compound & symmetry & theory & result \\
\hline
TiNiGe$_{2}$Si$_{2}$ & C2 & GGA-PBEsol & V/N 14.1 Å³ per atom \\
Fe$_{3}$PtSeTe$_{3}$ & P3m1 & revTPSS & spin polarisation near the Fermi level -24.27 %; largest atomic spin magnetic moment 1.878 μ_B \\